Simulation summary

Sc5Hf2Ta3Os10 (Immm), (152) surface by r2SCAN => surface energy 2.85 J m-2
Ga1 I1 Te1 (010) surface (Pnnm, no. 58) by r2SCAN+D4 => surface energy 0.09 J m-2
α-tin monosulfide (100) surface by r2SCAN => surface energy 0.12 J m-2
Ca7Mn16BeAs16 (Pm), (010) surface by r2SCAN => surface energy 0.90 J m-2
Al2 Ir1 V3 (101̄1) surface (P6/mmm, no. 191) by PBEsol => surface energy 2.41 J m-2
Ba4 Ga11 Ni21 (010) surface (Pmm2, no. 25) by r2SCAN => surface energy 0.84 J m-2
Ag2 Mg1 Se4 Si1 (001) surface (I4̄2m, no. 121) by r2SCAN+rVV10 => surface energy 0.40 J m-2
F32 Li1 Pa4 Tl11 (101̄) surface (P1, no. 1) by r2SCAN (remark: perhaps lowered by a distortion) => surface energy 0.15 J m-2
Ga2 Ge1 Na1 Ni1 (001) surface (I4mm, no. 107), spin polarization neglected by r2SCAN => surface energy 0.87 J m-2
In3AlO6 (R-3), (12-32) surface by r2SCAN => surface energy 1.47 J m-2
ordered Sn₀.₀₂₅Ge₀.₆₂₅Si₀.₃₅ (111) surface (P4̄, no. 81) by r2SCAN (remark: may be polar) => surface energy 1.24 J m-2
Ca5Zn12GaSb12 (P-31m), (11-21) surface by r2SCAN => surface energy 0.49 J m-2